DFT results

Crystal, System, Method, Remark, C_Q(¹⁷O) [MHz], Asymmetry parameter η of the electric field gradient tensor
amorphous Ga-Zn oxide (Ga:Zn = 5:1), "O atom (bonded to 3 Ga; 3.04 Å from the defect) at interstitial H (charge -1; as a hydroxyl; nearest metals Ga at 2.3 Å, Ga at 2.6 Å, Ga at 2.7 Å, Zn at 3.0 Å and Ga at 3.2 Å)", r2SCAN, "such values missed their lab check; a learned potential made the glass; metals trap two of the electrons; includes a lasting rearrangement of the glass; the sign means little, as η is near 1", 3.99, 1